Q: What does r²SCAN give for an O atom (bonded to 2 In and 1 Zn; 2.71 Å from the defect) at an O vacancy holding one H (charge +1; as H on metal; the missing O was bonded to 1 Ga and 3 Zn; nearest metals Ga at 1.8 Å, Zn at 2.1 Å, Zn at 2.3 Å, Zn at 2.8 Å and Zn at 2.9 Å) in a-InGaZnO4 cooled at a rate of 270 × 10¹² K/s (remark: such values missed their lab check; a learned potential made the glass)?
A: The ¹⁷O C_Q is 4.31 MHz and the quadrupolar asymmetry parameter ηQ is 0.25.